Calculated properties

At the r2SCAN level, LiAgSO₄ (I-4, tetragonal) shows a calculated band gap of 3.3 eV.